Computed values

| Compound | Symmetry | System | Method | Magnetic moment per atom [μB per atom] |
|---|---|---|---|---|
| NiPSe3 | R3 | +1.5% biaxial strain in the (0001) plane | r2SCAN+rVV10 | 0.00 |
| CoNi2 | Fm-3m | - | optB88-vdW | 1.03 |